DFT results

| Formula | System | Functional | Remark | Result |
|---|---|---|---|---|
| p(2×1)-O/Mo(110) (0.5 ML, threefold hollow) | Mo atom (in ClMoO2; bonded to 2 O and Cl, and to O and Mo of the surface) of the adsorbed product of the step MoO2Cl2 → MoO2Cl* + Cl*, surface coverage 0.89 nm⁻² | r²SCAN ΔSCF on r²SCAN+rVV10 geometries | its lab check passed, but had no case like this; the product may have lower forms; less sure for a transition metal in a compound | core-level Mo 3d5/2 binding energy (from the Fermi level, calibrated to one measured line) 229.53 eV; core-level Mo 3d5/2 binding-energy shift (relative to the substrate's own line) 1.63 eV; initial-state part of the Mo 3d5/2 shift (relative to the substrate's own line) 1.89 eV; final-state (screening) part of the Mo 3d5/2 shift (relative to the substrate's own line) -0.26 eV |
| Mo(110)/a-Al2O3/Mo(110) stack with 6.2 extra O atoms per nm² | Mo atom (bonded to 1 H at 1.89 Å and 8 Mo at 2.62 to 3.19 Å; bonded to the added H; in the electrode's outer plane) at H on O's site (1.0 Å outside the electrode's outer plane) in a stack | PBEsol ΔSCF on r²SCAN geometries | atoms' shifts narrowly missed their lab check; one small model of the interface; the stack has a lower, rebuilt form | core-level Mo 3d5/2 binding energy (from the Fermi level, calibrated to one measured line) 228.03 eV; core-level Mo 3d binding-energy shift (relative to the mean line inside the electrode without the defect) -0.09 eV; initial-state part of the Mo 3d shift (relative to the mean line inside the electrode without the defect) 0.00 eV; final-state (screening) part of the Mo 3d shift (relative to the mean line inside the electrode without the defect) -0.09 eV |